{"formula": "carbon incorporated interstitially at the asymmetric Σ75 (3 -4 0)/(2 -11 10) interface between CsCl-type RuAl grains misoriented by 52.2°", "case": "ML-potential energy ranking 65 of 125 (1 = lowest energy), solute loading 0.75 atoms per nm²", "xc": "r²SCAN", "remark": "not checked against measurements", "segregation energy E_seg referenced to the lowest-energy site in bulk RuAl (negative = favorable) [eV]": 0.23}